Computed values

## wurtzite gallium nitride in P6_3mc, beryllium–magnesium defect pair (Be(Ga)–Mg(Ga)), q = -1, S = 1/2, approximately C1 symmetry
DD-PBE0 on HSE06 geometries results
net spin on all the Be atoms: 0.00 electrons
net spin on all the Ga atoms: -0.01 electrons
net spin on all the Mg atoms: 0.03 electrons
net spin on all the N atoms: 0.98 electrons

## carbon in Fd-3m, beryllium–nitrogen defect pair (Be(C)–N(C)), defect charge +1, total spin 1, approximate point group C3v
PBEsol on HSE06 geometries results
net spin on all the Be atoms: 0.18 electrons
net spin on all the C atoms: 1.81 electrons
net spin on all the N atoms: 0.01 electrons